Task: estimate the r2SCAN result for tetragonal gallium monophosphide (P42/mnm).
Answer: heat of formation -0.43 eV atom⁻¹
As measured, GaP (F-43m) has a formation enthalpy of -24 kcal/mol (298 K).

Q: What does PBEsol+D3 give for triclinic iodine(III) chloride (P-1) (at p = 2 GPa)?
A: The lowest q = 0 optical phonon frequency ν_opt (minus sign if imaginary) is 61.56 cm-1.

Task: estimate the r2SCAN result for hexagonal vanadium(II) selenide (P63/mmc) (+2% strain along the [0001] axis, no transverse cell relaxation) (remark: not the ground state).
Answer: largest single-site spin moment (m_max) 2.734 μ_B, E(ε) − E(0) 3.128 meV atom⁻¹ and uniaxial normal stress (compression negative) 2.717 GPa

Q: What does PBEsol give for cubic Ba2InPO6 (Fm-3m)?
A: The Voigt–Reuss–Hill shear modulus is 96.19 GPa, the E_VRH is 241.0 GPa, the second-order elastic constant C11 is 265.0 GPa, the second-order elastic constant C12 is 110.9 GPa and the second-order elastic constant C44 is 111.6 GPa.

Q: What does PET-OMat-S (machine-learned potential) give for tetragonal CaSnP2 (I-42d)?
A: The heat of formation is -0.50 eV atom⁻¹.

Task: estimate the PBEsol+D3 result for tetragonal InAl4Sb5 (I-4).
Answer: heat of formation -0.11 eV atom⁻¹

Q: What does r2SCAN give for monoclinic RhCu2Ag2 (C2/m)?
A: The mean density of states in a window of roughly ±0.4 eV centred on EF is 0.563 states/eV per atom, the highest Γ-point phonon frequency of the simulation cell is 205.0 cm-1 and the energy of mixing ΔE_mix (reference states: RhCu4 and RhAg4, both in space group I4/m) is 85.06 meV atom⁻¹.

Q: What does PBEsol give for Sn2O3 (P21/c) (-2.25% biaxial strain in the (001) plane)?
A: The V/N is 13.5 A^3/atom.

Task: estimate the GFN1-xTB (tight binding) result for orthorhombic Al3Ga2PAs4 (Imm2).
Answer: Debye temperature derived from elastic moduli 323.1 K

Q: What does evGW0@r2SCAN give for MgHg2ZnTe4 (P3m1) (+3.38% shear strain between [11-20] and [0001])?
A: The calculated smallest valence-to-conduction band gap at the same k-point is 0.878 eV.

Task: estimate the r2SCAN result for K2Li4PSb (Pmm2) (remark: without LO-TO splitting).
Answer: highest-frequency Γ mode without LO–TO splitting 455 cm-1

Task: estimate the r2SCAN result for Ir3Si (I4/mcm).
Answer: length of lattice vector a 5.254 angstrom, lattice parameter c 7.994 angstrom, density ρ 18.21 g cm⁻³ and avg. NN distance rNN 2.472 angstrom
When it is measured, a = 5.222, c = 7.934 Å (SeTl type) and the density is 18.511 g/cm³ (X-ray).